Calculated properties

| Crystal | Symmetry | Functional | Remark | E_f [eV per atom] |
|---|---|---|---|---|
| Ca2MoO5 | C2 | r2SCAN | - | -2.8 |
| CuPbH6 | R-3m | RPA@r²SCAN | - | 0.6 |
| NbAlF3 | Pm-3m | RPA@r²SCAN | - | -1.5 |
| BeCu2SiS4 | Aem2 | r²SCAN+D3(BJ) | - | -0.8 |
| Sc5Bi4S | I4/mmm | PBEsol | - | -0.9 |
| MgGaScSe2STe | P1 | SG4 | doubtful: it includes the strain energy of another functional's geometry | -0.9 |
| Rh3Ni3Ru2Al8 | P4mm | HSE06 | doubtful: it includes the strain energy of another functional's geometry | -1.0 |
| CrFe3Te4 | P-43m | PBEsol | - | 0.2 |
| TaNb5N6 | Amm2 | PET-OMat-S (machine-learned potential) | - | -1.2 |
| WRuCu | I4mm | MACE-MPA-0 (machine-learned potential) | - | 0.1 |
| ordered GaPSe1.5Te1.5 | P2/m | HSE06+D3(BJ) | - | -0.1 |
| AgCu2LaBi2 | P-3m1 | MACE-MPA-0 (machine-learned potential) | - | -0.2 |
| NbMoIr6 | P-6m2 | PET-OMAD-S (machine-learned potential) | - | -0.5 |
| ordered Hg0.4Zn0.6Te | R3m | rSCAN | doubtful: it includes the strain energy of another functional's geometry | -0.4 |
| CuAl2PS2 | I-4m2 | HSE06 | - | -0.9 |
| W2MnPtNi2 | P4mm | WC | not the ground state; doubtful: it includes the strain energy of another functional's geometry | 0.0 |
| V5Ge | Cmmm | HSE06 | doubtful: it includes the strain energy of another functional's geometry | -0.3 |
| Pd5PbSb | P4/mmm | PBEsol | - | -0.3 |
| Sc2GeS | P3m1 | PBEsol | - | -1.4 |
| ordered Sr2InZn3Sn1.5Ge2.5 | Fmm2 | PBEsol | - | -0.3 |
| ScMn2Ga4 | I4/mmm | r²SCAN+rVV10 | - | -0.4 |
| LaBiO2 | R-3m | MACE-MPA-0 (machine-learned potential) | - | -2.4 |
| scandium tantalate | Cmmm | SevenNet-0 (machine-learned potential) | - | -3.2 |
| scandium oxyfluoride | Pmmn | vdW-DF | doubtful: it includes the strain energy of another functional's geometry | -4.1 |
| ordered Ti4Mo0.5W0.5Rh3 | I4/mmm | PBEsol | - | -0.6 |
| HfPtTe4 | C2/m | r²SCAN+D3(BJ) | - | -0.6 |
| Cd3Be2Se4Te | R3m | PET-OMat-S (machine-learned potential) | - | -0.5 |
| Y2Pt4PbGa | P312 | PBEsol | - | -0.9 |
| Ba2LiO2F | R-3m | HSE06 | - | -2.7 |
| Co6ZrSi4 | P-6m2 | PET-OMat-S (machine-learned potential) | - | -0.7 |
| FePt4Zn | P4/mmm | SOGGA11 | - | -0.3 |
| PbBi2O6 | P-31m | PBEsol | - | -1.0 |